Simulation summary

compound & case & theory & remark & ΔE‡ for the hop into a neighboring Cu vacancy [eV] \\
\hline
Cu-site B in amorphous Cu$_{50}$Zr$_{50}$ & sample mean, one value per site & PBEsol on r2SCAN geometries & not checked against measurements; a learned potential made the glass; only 2 sites gave a value; sites were chosen for an easy hop of the host's atom & 1.35 \\